Computed values

SevenNet-0 (machine-learned potential) gives Ca2TaCo4Si3 (P-4m2, #115) a lowest zone-center optical phonon frequency (negative if imaginary) of 73.28 1/cm.
PET-OMat-S (machine-learned potential) gives ScPdNS (P4/mmm) a lowest zone-center optical phonon frequency (negative if imaginary) of -103.1 1/cm.
DFT-PBEsol predicts that TiMnCo2 (P4/mmm, #123) has a lowest zone-center optical phonon frequency (negative if imaginary) of 172.6 1/cm.
PET-OMat-S (machine-learned potential) gives Ga2B5As2Sb5 (R3m, #160) a lowest zone-center optical phonon frequency (negative if imaginary) of 31.20 1/cm.
SevenNet-l3i5+D3(BJ) (machine-learned potential) gives C26H8I2F14N2O4 (P-1, #2) a lowest zone-center optical phonon frequency (negative if imaginary) of 29.43 1/cm.
DFT-PBEsol gives IrCo2CuGa4 (R-3m, #166) a lowest zone-center optical phonon frequency (negative if imaginary) of 58.80 1/cm.
HSE06+D3(BJ) predicts that C9H6FeO8 (P-1, #2) (P = 1 GPa) has a lowest zone-center optical phonon frequency (negative if imaginary) of 41.94 1/cm.
DFT-HSE06 predicts that Pt3Cu2 (R-3m, #166) has a lowest zone-center optical phonon frequency (negative if imaginary) of 37.50 1/cm.
SG4 gives Sr2SH2 (P-3m1, #164) a lowest zone-center optical phonon frequency (negative if imaginary) of 100.2 1/cm, an average high-frequency dielectric constant of 4.287, a strong optical absorption onset E_onset at 10 μm⁻¹ of 3.092 eV, a reflectance at 589 nm of 15.70 %, a refractive index at 589 nm of 2.312 and an extinction coefficient at 589 nm of 0.000.
DFT-HSE06 gives Ba3Ga2Ge2 (Immm, #71) a lowest zone-center optical phonon frequency (negative if imaginary) of 52.47 1/cm.
PET-OMat-S (machine-learned potential) predicts that TiRu5Al4 (P4/mmm) has a lowest zone-center optical phonon frequency (negative if imaginary) of 76.95 1/cm.
MACE-MPA-0 (machine-learned potential) gives Ta3NbW2Ru2 (Pmm2) a lowest zone-center optical phonon frequency (negative if imaginary) of 109.1 1/cm.
DFT-PBEsol gives Rh2Cu2Zn (R-3m) a lowest zone-center optical phonon frequency (negative if imaginary) of 69.45 1/cm.
PET-OMat-S (machine-learned potential) predicts that TiV2Cu (P4mm, #99) has a lowest zone-center optical phonon frequency (negative if imaginary) of 145.5 1/cm.
rev-vdW-DF2 predicts that Sr2SI2 (P-3m1, #164) has a lowest zone-center optical phonon frequency (negative if imaginary) of 46.44 1/cm, a strong optical absorption onset E_onset at 10 μm⁻¹ of 3.460 eV, a reflectance at 589 nm of 14.99 %, a refractive index at 589 nm of 2.264, an extinction coefficient at 589 nm of 0.000 and a refractive index at 193 nm of 2.230.
PET-OMAD-S (machine-learned potential) predicts that BaPbTe2 (P4/mmm, #123) has a lowest zone-center optical phonon frequency (negative if imaginary) of -48.59 1/cm.
DFT-PBEsol predicts that SrAgIn (P-62m, #189) has a lowest zone-center optical phonon frequency (negative if imaginary) of 60.62 1/cm.
DFT-PBEsol predicts that Zr3MoCo2Cu2 (P4mm, #99) has a lowest zone-center optical phonon frequency (negative if imaginary) of 47.70 1/cm.
PET-MAD-S 1.6 (machine-learned potential) predicts that Ba2Au3Al4As (P-4m2, #115) has a lowest zone-center optical phonon frequency (negative if imaginary) of 52.62 1/cm.
DFT-r2SCAN gives Pd9AuSn2 (P4/mmm, #123) a lowest zone-center optical phonon frequency (negative if imaginary) of 60.43 1/cm.
DFT-PBEsol predicts that PdNiCuSn (Pmmm, #47) ([001], [010] shear strain component = +1.2%) has a lowest zone-center optical phonon frequency (negative if imaginary) of 114.5 1/cm.
DFT-PBEsol gives InGaAl2N4 (P3m1) a lowest zone-center optical phonon frequency (negative if imaginary) of 85.66 1/cm.
SevenNet-l3i5 (machine-learned potential) gives Ta3C2 (Cmcm, #63) a lowest zone-center optical phonon frequency (negative if imaginary) of -147.0 1/cm.
PET-OMAD-S (machine-learned potential) predicts that ordered Hf0.5Zr0.5Al2 (F-43m, #216) has a lowest zone-center optical phonon frequency (negative if imaginary) of 130.6 1/cm.
DFT-PBEsol gives CsNa2Bi (Fm-3m, #225) a lowest zone-center optical phonon frequency (negative if imaginary) of 51.53 1/cm.
DFT-PBEsol predicts that Ca3Al3Si2NbO14 (P321, #150) has a lowest zone-center optical phonon frequency (negative if imaginary) of 71.33 1/cm, an average high-frequency dielectric constant of 3.407, a directionally averaged long-wavelength refractive index of 1.846 and an optical birefringence (extraordinary minus ordinary) of 0.070.
rev-vdW-DF2 gives CaAuBi (P6_3/mmc, #194) a lowest zone-center optical phonon frequency (negative if imaginary) of -65.28 1/cm.
MACE-MPA-0 (machine-learned potential) gives Zr6PtAl2 (P-62m) a lowest zone-center optical phonon frequency (negative if imaginary) of 75.42 1/cm.
PET-OMat-S (machine-learned potential) gives PdCu2Cd2 (R-3m, #166) a lowest zone-center optical phonon frequency (negative if imaginary) of 82.10 1/cm.
MACE-MPA-0 (machine-learned potential) gives Pb3HfTi2O9 (Pm, #6) a lowest zone-center optical phonon frequency (negative if imaginary) of 36.40 1/cm.
PET-OMat-S (machine-learned potential) gives Ta4Os (I4/m) a lowest zone-center optical phonon frequency (negative if imaginary) of 118.6 1/cm.
r2SCAN+D3(BJ) predicts that Na2H11PO8 (Pmn2_1, #31) (under uniaxial strain of +3% in the [100] direction, other dimensions fixed) has a lowest zone-center optical phonon frequency (negative if imaginary) of 56.98 1/cm.